[DFT (r2SCAN)] Lu2Cu2SrPbS6 in Amm2, +0.75% uniaxial strain along [100]: E_strain = 0.387 meV/atom, uniaxial tensile stress (negative in compression) = 0.779 GPa
[MACE-MPA-0 (machine-learned potential)] Y5Ge2O12 in C2/m, -2.4% uniaxial strain along [100]: E_strain = 4.283 meV/atom, uniaxial tensile stress (negative in compression) = -4.250 GPa
[PET-MAD-S 1.6 (machine-learned potential)] RaSr2PdO5 in Immm, -0.8% uniaxial strain along [010]: E_strain = 0.457 meV/atom, uniaxial tensile stress (negative in compression) = -1.195 GPa
[MACE-MPA-0 (machine-learned potential)] Mn2Mo3Pt2Ni3 in P4/mmm, -1% biaxial strain in the (110) plane: E_strain = 2.475 meV/atom, half-trace of the in-plane stress tensor (compression negative) = -2.932 GPa
[DFT-PBEsol] RhCu2Al4 in Cmmm, -1% biaxial strain in the (001) plane (remark: doubtful): E_strain = 2.555 meV/atom
[DFT (r2SCAN)] ZnCdHg4S2Se4 in Cm, +1.5% biaxial strain in the (100) plane: E_strain = 2.794 meV/atom, half-trace of the in-plane stress tensor (compression negative) = 1.144 GPa
[CHGNet 0.3.0+D3(BJ) (machine-learned potential)] 1T-hafnium disulfide in P-3m1, +2% uniaxial strain along [0001]: E_strain = 0.463 meV/atom, uniaxial tensile stress (negative in compression) = 0.447 GPa
[PET-OMAD-S (machine-learned potential)] Hg2Cd3Te5 in R3m, +2% biaxial strain in the (11-20) plane: E_strain = 5.317 meV/atom, half-trace of the in-plane stress tensor (compression negative) = 1.255 GPa
[WC] In2Ga3As5 in Imm2, +1% biaxial strain in the (001) plane: E_strain = 1.429 meV/atom, half-trace of the in-plane stress tensor (compression negative) = 0.885 GPa
[HSE06+D3] POI3 in Pmn21, +1.5% uniaxial strain along [001], other dimensions held: E_strain = 0.305 meV/atom, uniaxial tensile stress (negative in compression) = 0.099 GPa
[r2SCAN+SOC] Sr2Cu2Al in R-3m, -2.4% biaxial strain in the (0001) plane (remark: doubtful): E_strain = 12.91 meV/atom
[EDIP (force field)] 21H-SiC in P3m1, +1.5% biaxial strain in the (0001) plane: E_strain = 7.216 meV/atom, half-trace of the in-plane stress tensor (compression negative) = 7.315 GPa